antiparallel bilayer PtSe2 with eclipsed interfacial anions (AbC CbA stacking), under a vertical pressure of 4 GPa, sites lettered from the bottom, anions in capitals by optB86b-vdW (remark: not checked against measurements; sensitive to the choice of valence shells) => relative enthalpy H_rel (reference: AbC AcB stacking) 383.79 meV per unit cell, interlayer separation measured between the facing planes of atoms 3.298 angstrom
antiparallel 2L SnSe2 at the AbC AcB → AbC BaC sliding midpoint, under a vertical pressure of 2 GPa, sites lettered from the bottom, anions in capitals by rev-vdW-DF2 (remark: not checked against measurements; sensitive to the choice of valence shells) => relative enthalpy H_rel (reference: AbC AcB stacking) 50.04 meV per unit cell, interlayer separation measured between the facing planes of atoms 2.745 angstrom
an antiparallel bilayer of HfS2 in AbC CbA stacking, under a vertical pressure of 2 GPa, sites lettered from the bottom, anions in capitals by DFT (LDA) (remark: not checked against measurements) => relative enthalpy H_rel (reference: AbC AcB stacking) 108.24 meV per unit cell, interlayer separation measured between the facing planes of atoms 3.126 angstrom
antiparallel bilayer of HfSe2 with its upper layer shifted 5/12 of the cell's long diagonal from AbC CbA stacking, under a vertical pressure of 8 GPa, sites lettered from the bottom, anions in capitals, AbC AcB is at 1/3 by r2SCAN+rVV10 (remark: not checked against measurements) => relative enthalpy H_rel (reference: AbC AcB stacking) 33.23 meV per unit cell, interlayer separation measured between the facing planes of atoms 2.670 angstrom, electrostatic potential offset between vacuum plateaus (top minus bottom) 58.7 mV
antiparallel bilayer PtS2 with eclipsed interfacial anions (AbC CbA stacking), under a vertical pressure of 8 GPa, sites lettered from the bottom, anions in capitals by r2SCAN+rVV10 (remark: not checked against measurements) => relative enthalpy H_rel (reference: AbC AcB stacking) 505.33 meV per unit cell, interlayer separation measured between the facing planes of atoms 3.107 angstrom